Task: estimate the PBEsol, Reuss's bound at 300 K result for Al2 C1 N2 Si1 (#160).
Answer: Reuss bulk modulus at 300 K by PBEsol 200.5 GPa

Q: What does HSEsol give for As2 Ba1 In1 Na1 (#119)?
A: The computed least direct gap is 0.21 eV and the density is 5.39 g/cm³.

Q: What does r2SCAN give for antiperovskite Lu3InN?
A: The net moment is 0.0 μB/atom.

Q: What does r2SCAN+rVV10 give for K2Na2SiSe4 (P-4)?
A: The volume is 28 Å³/atom.

Q: What does r2SCANh give for Mg2Sn2SbP3 (C2)?
A: The energy of formation is -0.4 eV/atom.

Q: What does r2SCAN give for Ba1 Cu2 Si2 (#129)?
A: The net moment is 0.0 μB/atom.

Q: What does r2SCAN give for ZnAl2S4 (P3m1)?
A: The energy of formation is -1.1 eV/atom.

Q: What does r2SCAN+rVV10 give for Cs1 I5 Yb2 (#140)?
A: The density is 6.07 g/cm³, the energy above competing phases is 54 meV/atom and the cohesive energy is 3.28 eV/atom.

Task: estimate the r2SCAN result for Cd1 S1 Se1 (#198).
Answer: energy of formation -0.5 eV/atom

Task: estimate the r2SCAN+U result for FePdF6 (P-1).
Answer: computed band gap 0.5 eV

Task: estimate the r2SCAN result for Cl9 Cr1 Tl3 W1 (#160).
Answer: net moment 0.4 μB/atom

Task: estimate the a learned potential result for Al1 La1 Pt2 (#63).
Answer: height above the crystal of the lowest other structure that a search finds, as a learned potential alone relaxes both 6 meV per atom